Simulation summary

- a shorted capacitor of polar (Pca21) Hf0.5Zr0.5O2 (111) between Ru(0001) electrodes, 6 cation planes thick, ordered alloy, hcp Ru strained to fit the film, abrupt single-domain model, polarization counted from cubic fluorite, with Sc in place of all the outermost cations and 1/2 O removed for each outermost cation at its top interface, polarized toward the top interface, at the interface that the polarization points toward: r2SCAN+rVV10 (remark: not checked against measurements) areal density of O(film)–Ru(electrode) contacts 6.6 per nm², smallest interatomic separation between film-side O and electrode-side Ru 2.13 angstrom, average O(film)–Ru(electrode) contact distance 2.18 angstrom, areal density of Sc(film)–Ru(electrode) contacts 28.7 per nm², smallest interatomic separation between film-side Sc and electrode-side Ru 2.86 angstrom, average Sc(film)–Ru(electrode) contact distance 3.20 angstrom